{"formula": "Mg6GeN2Se", "sg": "P4/mmm", "xc": "a calculation of effective masses (r2SCAN on HSE06's structure, without spin-orbit coupling)", "minimum eigenvalue of the hole effective-mass tensor [m₀]": 0.08, "hole effective mass in the heaviest direction [m₀]": 0.93, "splitting between the top two valence bands at the VBM [eV]": 0.64, "smallest vertical gap to the next band up among states near the conduction band edge [eV]": 0.47, "closest approach in energy of the top valence band to the next lower band around the VBM [eV]": 0.56, "larger of mean me* and mean mh* at the r²SCAN level [m₀]": 0.20}
{"formula": "thallium(I) hydroxide", "sg": "Cmc21", "xc": "a calculation of effective masses (r2SCAN on HSE06+D3's structure, without spin-orbit coupling)", "minimum eigenvalue of the hole effective-mass tensor [m₀]": 0.57, "hole effective mass in the heaviest direction [m₀]": 1.11, "splitting between the top two valence bands at the VBM [eV]": 1.44, "smallest vertical gap to the next band up among states near the conduction band edge [eV]": 0.42, "closest approach in energy of the top valence band to the next lower band around the VBM [eV]": 1.26}
{"formula": "zinc cyanamide", "sg": "R-3m", "xc": "a calculation of effective masses (r2SCAN on HSE06's structure, without spin-orbit coupling)", "minimum eigenvalue of the hole effective-mass tensor [m₀]": 0.58, "hole effective mass in the heaviest direction [m₀]": 1.12, "splitting between the top two valence bands at the VBM [eV]": 2.34, "smallest r²SCAN direct gap between the first and second conduction bands near the band edge [eV]": 4.35, "closest approach in energy of the top valence band to the next lower band around the VBM [eV]": 0.00}
{"formula": "ThAgAsO", "sg": "P4/nmm", "xc": "a calculation of effective masses (r2SCAN on HSE06's structure, without spin-orbit coupling)", "minimum eigenvalue of the hole effective-mass tensor [m₀]": 0.17, "hole effective mass in the heaviest direction [m₀]": 0.56, "splitting between the top two valence bands at the VBM [eV]": 0.00, "smallest vertical gap to the next band up among states near the conduction band edge [eV]": 0.65, "closest approach in energy of the top valence band to the next lower band around the VBM [eV]": 0.00, "larger of mean me* and mean mh* at the r²SCAN level [m₀]": 0.23}
{"formula": "gallium arsenate", "sg": "I-4", "xc": "a calculation of effective masses (r2SCAN on HSE06's structure, without spin-orbit coupling)", "minimum eigenvalue of the hole effective-mass tensor [m₀]": 8.85, "hole effective mass in the heaviest direction [m₀]": 10.02, "splitting between the top two valence bands at the VBM [eV]": 0.24, "smallest vertical gap to the next band up among states near the conduction band edge [eV]": 4.45, "closest approach in energy of the top valence band to the next lower band around the VBM [eV]": 0.00}
{"formula": "Sn2P2Se6", "sg": "R-3", "xc": "a calculation of effective masses (r2SCAN on HSE06+D3's structure, without spin-orbit coupling)", "minimum eigenvalue of the hole effective-mass tensor [m₀]": 0.41, "hole effective mass in the heaviest direction [m₀]": 0.90, "splitting between the top two valence bands at the VBM [eV]": 0.67, "smallest vertical gap to the next band up among states near the conduction band edge [eV]": 0.98, "closest approach in energy of the top valence band to the next lower band around the VBM [eV]": 0.42, "splitting between the spin-up and spin-down conduction band minima [eV]": 0.00}
{"formula": "CdCaSbBr", "sg": "P-3m1", "xc": "a calculation of effective masses (r2SCAN on HSE06+D3's structure, without spin-orbit coupling)", "minimum eigenvalue of the hole effective-mass tensor [m₀]": 0.42, "splitting between the top two valence bands at the VBM [eV]": 0.00, "smallest vertical gap to the next band up among states near the conduction band edge [eV]": 0.43, "closest approach in energy of the top valence band to the next lower band around the VBM [eV]": 0.00}
{"formula": "BaPbAl4O8", "sg": "Imm2", "xc": "a calculation of effective masses (r2SCAN on HSE06's structure, without spin-orbit coupling)", "minimum eigenvalue of the hole effective-mass tensor [m₀]": 4.99, "hole effective mass in the heaviest direction [m₀]": 6.43, "splitting between the top two valence bands at the VBM [eV]": 0.89, "smallest vertical gap to the next band up among states near the conduction band edge [eV]": 0.71, "closest approach in energy of the top valence band to the next lower band around the VBM [eV]": 0.60}
{"formula": "LiSi2N3", "sg": "Cmc21", "xc": "a calculation of effective masses (r2SCAN on HSE06's structure, without spin-orbit coupling)", "minimum eigenvalue of the hole effective-mass tensor [m₀]": 0.97, "hole effective mass in the heaviest direction [m₀]": 5.36, "splitting between the top two valence bands at the VBM [eV]": 0.11, "smallest vertical gap to the next band up among states near the conduction band edge [eV]": 0.12, "closest approach in energy of the top valence band to the next lower band around the VBM [eV]": 0.00}
{"formula": "Sn2CdMgO6", "sg": "R3", "xc": "a calculation of effective masses (r2SCAN on HSE06's structure, without spin-orbit coupling)", "minimum eigenvalue of the hole effective-mass tensor [m₀]": 3.18, "hole effective mass in the heaviest direction [m₀]": 6.43, "splitting between the top two valence bands at the VBM [eV]": 0.07, "smallest vertical gap to the next band up among states near the conduction band edge [eV]": 3.87, "closest approach in energy of the top valence band to the next lower band around the VBM [eV]": 0.00}
{"formula": "NaTaO2", "sg": "P63/mmc", "xc": "a calculation of effective masses (r2SCAN on HSE06's structure, without spin-orbit coupling)", "minimum eigenvalue of the hole effective-mass tensor [m₀]": 0.62, "hole effective mass in the heaviest direction [m₀]": 0.95, "hole density-of-states effective mass [m₀]": 0.70, "splitting between the top two valence bands at the VBM [eV]": 0.68, "closest approach in energy of the top valence band to the next lower band around the VBM [eV]": 0.43}
{"formula": "TlRb2H3S3", "sg": "Cm", "xc": "a calculation of effective masses (r2SCAN on HSE06's structure, without spin-orbit coupling)", "minimum eigenvalue of the hole effective-mass tensor [m₀]": 0.43, "splitting between the top two valence bands at the VBM [eV]": 0.83, "smallest vertical gap to the next band up among states near the conduction band edge [eV]": 1.08, "closest approach in energy of the top valence band to the next lower band around the VBM [eV]": 0.72}
{"formula": "Ca2ScAsS2", "sg": "I4/mmm", "xc": "a calculation of effective masses (r2SCAN on HSE06's structure, without spin-orbit coupling)", "minimum eigenvalue of the hole effective-mass tensor [m₀]": 0.11, "hole effective mass in the heaviest direction [m₀]": 1.96, "splitting between the top two valence bands at the VBM [eV]": 0.00, "smallest vertical gap to the next band up among states near the conduction band edge [eV]": 1.07, "closest approach in energy of the top valence band to the next lower band around the VBM [eV]": 0.00, "splitting between the spin-up and spin-down conduction band minima [eV]": 0.00}
{"formula": "SrRbSb", "sg": "Pnma", "xc": "a calculation of effective masses (r2SCAN on HSE06+D3's structure, without spin-orbit coupling)", "minimum eigenvalue of the hole effective-mass tensor [m₀]": 2.91, "hole effective mass in the heaviest direction [m₀]": 5.50, "splitting between the top two valence bands at the VBM [eV]": 0.02, "smallest vertical gap to the next band up among states near the conduction band edge [eV]": 0.05, "closest approach in energy of the top valence band to the next lower band around the VBM [eV]": 0.00}
{"formula": "aluminum arsenate", "sg": "I41md", "xc": "a calculation of effective masses (r2SCAN on HSE06's structure, without spin-orbit coupling)", "minimum eigenvalue of the hole effective-mass tensor [m₀]": 1.26, "hole effective mass in the heaviest direction [m₀]": 1.99, "splitting between the top two valence bands at the VBM [eV]": 0.63, "smallest vertical gap to the next band up among states near the conduction band edge [eV]": 2.88, "closest approach in energy of the top valence band to the next lower band around the VBM [eV]": 0.56}
{"formula": "monoclinic sodium antimony disulfide", "sg": "C2/c", "xc": "r²SCAN", "minimum eigenvalue of the hole effective-mass tensor [m₀]": 0.28, "hole effective mass in the heaviest direction [m₀]": 0.90, "hole density-of-states effective mass [m₀]": 0.43, "splitting between the top two valence bands at the VBM [eV]": 0.84, "closest approach in energy of the top valence band to the next lower band around the VBM [eV]": 0.77, "absolute VBM offset between spin channels [eV]": 0.00}